Compound; Symmetry; Theory; Remark; Result
SrZnCdF₆; P312, No. 149; optB88-vdW; -; "harmonic mean of the directional hole effective masses 4.333 m₀; mixing enthalpy with respect to P3̄1m SrZn₂F₆ and P3̄1m SrCd₂F₆ 6.429 meV atom⁻¹"
Li₂InGaO₄; I4̄, No. 82; r²SCAN+D3(BJ)-ATM; -; harmonic mean of the directional hole effective masses 1.048 m₀
MgCdSeTe; R3m, No. 160; DFT-LDA; -; harmonic mean of the directional hole effective masses 0.219 m₀
ScInF₄; C2/c, No. 15; DFT (PBEsol); -; "harmonic mean of the directional hole effective masses 0.928 m₀; modulus of rigidity (Hill average) 19.31 GPa; Young's modulus E in the Hill approximation 45.34 GPa; Poisson's ratio (Hill) 0.174; longitudinal sound speed in the polycrystalline material 3.477 km s⁻¹"
Lu₄N₂TeSSe; Cm, No. 8; r²SCAN+D3(BJ); doubtful; harmonic mean of the directional hole effective masses 0.429 m₀
Mg₂Al₃InSe₈; R3̄m, No. 166; AK13; doubtful; harmonic mean of the directional hole effective masses 1.411 m₀
NaTlFe₂O₄; C2, No. 5; DFT (PBEsol); doubtful; harmonic mean of the directional hole effective masses 2.357 m₀
RbKAuAs; Ama2; r2SCAN meta-GGA; doubtful; harmonic mean of the directional hole effective masses 1.777 m₀
BaB₂PbO₆; R3̄, No. 148; WC; -; harmonic mean of the directional hole effective masses 2.625 m₀
CsRbInBr5; Pmmm; SCAN; doubtful; harmonic mean of the directional hole effective masses 1.299 m₀
MgCdSn₂O₆; Pm, No. 6; AK13; doubtful; harmonic mean of the directional hole effective masses 1.874 m₀
ordered InP₀.₇₅Sb₀.₂₅; I4̄2m, No. 121; TASK; -; harmonic mean of the directional hole effective masses 0.166 m₀